DFT results

[r2SCAN+rVV10] a shorted capacitor of polar (Pca21) Hf0.5Zr0.5O2 (001) between RuAl(110) electrodes, 8 cation planes thick, ordered alloy, CsCl-type RuAl strained to fit the film, abrupt single-domain model, polarization counted from cubic fluorite, with 1/2 O removed and 1/2 N added for each outermost cation at its top interface, polarized away from the top interface, planes counted from the interface that the polarization points away from (remark: not checked against measurements): out-of-plane polar cation–anion displacement δz in cation plane 2 = 0.28 angstrom, out-of-plane polar cation–anion displacement δz in cation plane 3 = 0.29 angstrom, out-of-plane polar cation–anion displacement δz in cation plane 4 = 0.29 angstrom, out-of-plane polar cation–anion displacement δz in cation plane 5 = 0.29 angstrom, out-of-plane polar cation–anion displacement δz in cation plane 6 = 0.29 angstrom, out-of-plane polar cation–anion displacement δz in cation plane 7 = 0.30 angstrom
[r2SCAN+rVV10] a shorted capacitor of polar (Pca21) ZrO2 (001) between Ti-ended TiN(111) electrodes, 8 cation planes thick, rock-salt TiN strained to fit the film, abrupt single-domain model, polarization counted from cubic fluorite, with 1 O removed for each outermost cation at its top interface, polarized away from the top interface, planes counted from the interface that the polarization points away from (remark: not checked against measurements): out-of-plane polar cation–anion displacement δz in cation plane 2 = 0.19 angstrom, out-of-plane polar cation–anion displacement δz in cation plane 3 = 0.23 angstrom, out-of-plane polar cation–anion displacement δz in cation plane 4 = 0.23 angstrom, out-of-plane polar cation–anion displacement δz in cation plane 5 = 0.23 angstrom, out-of-plane polar cation–anion displacement δz in cation plane 6 = 0.23 angstrom, out-of-plane polar cation–anion displacement δz in cation plane 7 = 0.22 angstrom